oxygen vacancy in 2:1:2 amorphous In-Ga-Zn oxide (In:Ga:Zn cation ratio), 161-atom sample no. 7, Fermi level at the conduction band minimum, against ½O2
functional: HSE06 (relaxed in HSE06)
remark: a learned potential made the glass; not checked against measurements; corrected for the glass's own relaxation
formation energy at the most stable site in charge state +2: 2.02 eV

gas-phase reaction Sn(hmds)2 → Sn(hmds) + hmds, hmds: bis(trimethylsilyl)amido
functional: ωB97M(2)//PBE0-D3(BJ)
remark: not checked against measurements
reaction enthalpy for bond cleavage at 298 K: 334.4 kJ/mol

gas-phase dissociative electron attachment e⁻ + AlCl3(NHMe2) → AlCl2(NHMe2) + Cl⁻
functional: ωB97M-V//ωB97X-D3(BJ)
remark: not checked against measurements
0 K thermochemical threshold energy: 1.93 eV

gaseous PhOMe, name: anisole
functional: ωB97M-V//ωB97X-D3(BJ)
remark: not checked against measurements; the ion is at best metastable
adiabatic electron affinity (AEA) with the anion as a loose complex of fragments: -0.43 eV
anion vertical detachment energy (anion consists of loosely bound fragments): 2.42 eV

amorphous In-Ga-Zn oxide (In:Ga:Zn = 3:1:2), In atom (bonded to 5 O at 2.06 to 2.26 Å), defect-free, quenched sample 6
functional: r2SCAN with semicore states
remark: such values missed their lab check, which had only other elements; a learned potential made the glass
QCC C_Q for In-115: -351 MHz

gas-phase reaction TeH(NiPr2) → Te + HNiPr2
functional: ωB97M(2)//PBE0-D3(BJ)
remark: not checked against measurements; the products need a change of spin
H_TS − H_reactants at 298 K, single step: 131.7 kJ/mol

am-InGaZnO₄, O atom (neighbours Ga at 1.95 Å (which has 4 O), Zn at 2.11 Å (4 O), Zn at 2.17 Å (5 O), In at 2.20 Å (5 O); 2.24 Å from the defect) at an O vacancy (charge +2; the missing O was bonded to 1 In, 1 Ga and 2 Zn; nearest metals Zn at 1.9 Å, Ga at 2.4 Å, Zn at 2.5 Å, In at 2.6 Å and Ga at 3.4 Å), 1 eV broadening, energy scale calibrated to ZnO's measured peak
functional: r2SCAN with half a core hole
remark: such values missed their lab check; a learned potential made the glass; includes a lasting rearrangement of the glass
photon energy at which the O K-edge absorption cross section first reaches 0.25 Mb: 532.16 eV
intensity-weighted mean energy of the O K-edge absorption (528–548 eV): 538.30 eV
oxygen K-edge absorption peak energy (1st of 2 peaks): 535.2 eV
O K-edge photoabsorption peak location (no. 2 of 2): 544.7 eV

Ru(0001), with a full layer of H in fcc hollows, surface Ru atom (bonded to H and 9 Ru, and to O of the adsorbate; level with the adsorbate-free surface's top heavy atom) beside reacted O3 (split into H2O2 (with H2 from the slab, on Ru) and O (on Ru)), coverage 0.99 per nm²
functional: r2SCAN on r2SCAN+rVV10 geometries
remark: other products may be lower
Bader effective charge of ruthenium in the ground state: 0.28 e
Bader charge on Ru in the core-hole state, including the charge of the hole: -0.04 e